{"formula": "the gas-phase dissociation SnHCl2 → SnHCl + Cl", "xc": "ωB97M-V//ωB97X-D3(BJ)", "remark": "not checked against measurements", "D_0 [eV]": 2.45}
{"formula": "SF5 → SF4 + F (gas phase)", "xc": "r²SCAN-D4//ωB97X-D3(BJ)", "remark": "not checked against measurements", "D_0 [eV]": 2.01}
{"formula": "InCl2(OSiH3) → InCl(OSiH3) + Cl (gas phase)", "xc": "B2GP-PLYP-D3(BJ)//ωB97X-D3(BJ)", "remark": "not checked against measurements", "D_0 [eV]": 3.62}
{"formula": "the gas-phase dissociation PH(tBu) → PH + tBu", "xc": "B2GP-PLYP-D3(BJ)//ωB97X-D3(BJ)", "remark": "not checked against measurements", "D_0 [eV]": 2.53}
{"formula": "YI2 → YI + I (gas phase)", "xc": "PBE0-D3(BJ)//ωB97X-D3(BJ)", "remark": "not checked against measurements", "D_0 [eV]": 3.79}
{"formula": "gas-phase dissociation GaMe(NH3) → Ga(NH3) + CH3", "xc": "CCSD(T)//ωB97X-D3(BJ)", "remark": "not checked against measurements", "D_0 [eV]": 2.64}
{"formula": "cleavage of the SnH2(NH2)–NH2 bond in gas-phase SnH2(NH2)2", "xc": "PBE0-D3(BJ)//ωB97X-D3(BJ)", "remark": "not checked against measurements", "D_0 [eV]": 2.99}
{"formula": "gas-phase dissociation Nb(NtBu)Cl → Nb(NtBu) + Cl", "xc": "B2GP-PLYP-D3(BJ)//ωB97X-D3(BJ)", "remark": "not checked against measurements", "D_0 [eV]": 4.81}
{"formula": "reaction MnBr(g) → Mn(g) + Br(g)", "xc": "r²SCAN-D4//ωB97X-D3(BJ)", "remark": "not checked against measurements; includes a large, rough spin-orbit shift", "D_0 [eV]": 3.53}
{"formula": "gas-phase dissociation As(tBu) → As + tBu", "xc": "CCSD(T)//ωB97X-D3(BJ)", "remark": "not checked against measurements", "D_0 [eV]": 2.01}
{"formula": "the gas-phase dissociation GeMe3(OMe) → GeMe3 + OCH3", "xc": "B2GP-PLYP-D3(BJ)//ωB97X-D3(BJ)", "remark": "not checked against measurements", "D_0 [eV]": 4.05}
{"formula": "InOCl → InO + Cl (gas phase)", "xc": "r²SCAN-D4//ωB97X-D3(BJ)", "remark": "not checked against measurements", "D_0 [eV]": 3.33}
{"formula": "loss of one Zn atom from Zn(NCO) to give NCO in the gas phase", "xc": "B2GP-PLYP-D3(BJ)//ωB97X-D3(BJ)", "remark": "not checked against measurements", "D_0 [eV]": 2.07}
{"formula": "the gas-phase dissociation HfCl2(OH) → HfCl(OH) + Cl", "xc": "r²SCAN-D4//ωB97X-D3(BJ)", "remark": "not checked against measurements; the spin-orbit correction may lower a closed shell slightly too much", "D_0 [eV]": 5.43}
{"formula": "the gas-phase dissociation AlClBr → AlCl + Br", "xc": "ωB97M-V//ωB97X-D3(BJ)", "remark": "not checked against measurements", "D_0 [eV]": 2.10}
{"formula": "the gas-phase dissociation SnHI3 → SnHI2 + I", "xc": "r²SCAN-D4//ωB97X-D3(BJ)", "remark": "not checked against measurements", "D_0 [eV]": 2.38}
{"formula": "gas-phase dissociation Ta(OEt) → Ta + OEt", "xc": "B2GP-PLYP-D3(BJ)//ωB97X-D3(BJ)", "remark": "not checked against measurements; includes a large, rough spin-orbit shift; spin-contaminated; an atom's spin-orbit lowering may be too small; a structure keeps a stray imaginary mode", "D_0 [eV]": 4.38}
{"formula": "gas-phase dissociation GeMe2I2 → GeMe2I + I", "xc": "r²SCAN-D4//ωB97X-D3(BJ)", "remark": "not checked against measurements", "D_0 [eV]": 2.84}
{"formula": "the gas-phase dissociation YEtCl2 → YCl2 + C2H5", "xc": "CCSD(T)//ωB97X-D3(BJ)", "remark": "not checked against measurements", "D_0 [eV]": 2.82}
{"formula": "gas-phase dissociation InCpMe → InMe + Cp", "xc": "B2GP-PLYP-D3(BJ)//ωB97X-D3(BJ)", "remark": "not checked against measurements", "D_0 [eV]": 1.25}
{"formula": "IrO2(OH)2 → IrO(OH)2 + O (gas phase)", "xc": "B2GP-PLYP-D3(BJ)//ωB97X-D3(BJ)", "remark": "not checked against measurements", "D_0 [eV]": 3.27}
{"formula": "AlOBr → AlO + Br (gas phase)", "xc": "CCSD(T)//ωB97X-D3(BJ)", "remark": "not checked against measurements", "D_0 [eV]": 3.73}
{"formula": "SiCl(SH) → Si(SH) + Cl (gas phase)", "xc": "CCSD(T)//ωB97X-D3(BJ)", "remark": "not checked against measurements", "D_0 [eV]": 4.30}
{"formula": "gas-phase dissociation NiCpH → NiH + Cp", "xc": "r²SCAN-D4//ωB97X-D3(BJ)", "remark": "not checked against measurements", "D_0 [eV]": 3.09}